First-principles data

compound & space group & system & method & remark & result \\
\hline
monoclinic HfO$_2$ & P2$_1$/c & Ti–C complex (Ti$_{Hf}$–C$_{O}$), in its lowest form at each charge & HSE06 & not checked against measurements & lowest of the three principal elastic dipole components, charge -2, Fermi level pinned to the VBM (positive = lattice dilation) -3.1 eV; intermediate principal value of the elastic dipole tensor (positive = expansive) for charge state -2, Fermi level at the VBM 0.5 eV; P$_{max}$(q = -2, E$_F$ = E$_{VBM}$), largest eigenvalue of the elastic dipole tensor (positive = expansion) 8.0 eV \\
4H-SiC & P63mc & F on C's site next to P on Si's site, in its lowest form at each charge & r2SCAN & not checked against measurements & lowest eigenvalue of the elastic dipole tensor in charge state 0 (positive for lattice expansion) -11.8 eV; P$_2$ (q = 0), elastic dipole tensor eigenvalue with P$_1$ ≤ P$_2$ ≤ P$_3$ (positive for expansion) 11.5 eV; maximum eigenvalue of the elastic dipole tensor P$_{ij}$ for q = 0 (positive = expansive) 24.9 eV \\
wurtzite AlN & P6$_3$mc & substitutional Sc on the Al site (Sc$_{Al}$), in its lowest form at each charge & DD-r²SCAN & not checked against measurements & lowest eigenvalue of the elastic dipole tensor in charge state 0 (positive for lattice expansion) 6.8 eV; P$_2$ (q = 0), elastic dipole tensor eigenvalue with P$_1$ ≤ P$_2$ ≤ P$_3$ (positive for expansion) 11.5 eV; maximum eigenvalue of the elastic dipole tensor P$_{ij}$ for q = 0 (positive = expansive) 11.5 eV \\